- Ca3ZnMnO6 (space group R-3c), Li substituting for Zn, 1 in 4: r2SCAN+rVV10 (remark: not the ground state) total magnetization of the cell 11 μB, maximum local spin moment 2.543 μB
- Zr6PdTe2 (space group P31m), neutral Pd-on-Zr antisite (12-fold site), 27-atom cell, from the pure elements: r2SCAN meta-GGA E_f 0.37 eV
- In3P2Sb (space group Cmc21): vdW-DF3-opt2 (remark: doubtful: it includes the strain energy of another functional's geometry) enthalpy of formation -0.11 eV atom⁻¹
- Fe₁₀Ga₅Sn (space group Immm, No. 71): r2SCAN meta-GGA total magnetic moment per atom 1.57 μ_B/atom
- BiSbS₃ (space group C2/m, No. 12), nanosheet, N = 2 layers: HSE06+D3 EA 4.60 eV
- (100) CaBiS₂Cl surface (space group C2/m, No. 12), film thickness 19.7 Å: WC E_vac − E_VBM 5.32 eV
- (001) Ba₄ZnO surface (space group Cmcm, No. 63), film thickness 10.7 Å: r2SCAN meta-GGA γ_surf 0.37 J/m^2
- Ti₃Ir₂NiInAl₂ (space group Amm2, No. 38), neutral point defect Al_Ir, 27-atom host supercell, chemical potentials taken from the elemental phases: PET-OMat-S (machine-learned potential) E_f 1.32 eV
- zinc orthosilicate-II, point defect Pt_Zn, 1 out of 8: DFT-LDA (remark: doubtful: it includes the strain energy of another functional's geometry) substitution energy 5.57 eV
- VZrS₂Se₂ (space group P3̄m1, No. 164), point defect As_Se, doped with 25% arsenic: r2SCAN+D3(BJ) lattice parameter along the a axis 3.543 Å, c lattice constant 11.67 Å, ⟨d⟩ from the doped site to its 3 NNs 2.500 Å, atomic volume change ΔΩ/Ω0 -2.193 %
- (100) CrIr₃ surface (space group Pmmn, No. 59), film thickness 8.5 Å: vdW-DF-C09 (remark: doubtful) E_vac − EF 5.34 eV
- NbMo3Se4Te4 (space group P3m1): rVV10 lattice parameter along the a axis 3.511 Å, c lattice constant 27.24 Å